Simulation summary

According to ωB97M-V/SMD//B3LYP-D4 with no outer waters, the aqueous species Fe(C2H8NO)2(OH)2(H2O)2³⁺ (octahedral, sextet, ligand bound by 2 alcohol OH, protonated at amine N ×2 and coordinated alcohol O ×2; ligand, in any protonation state: ethanolamine) has a lowest Wiberg bond order from Fe to the ligand's alcohol OH of 0.14, a highest Wiberg bond order from Fe to the ligand's alcohol OH of 0.20, a Fe–OH Wiberg bond index (min) of 0.53, a maximum Fe–OH Wiberg bond index of 0.54, a smallest WBI between Fe and a coordinated water molecule of 0.16 and a highest Wiberg bond index (WBI) between Fe and a coordinated water molecule of 0.20.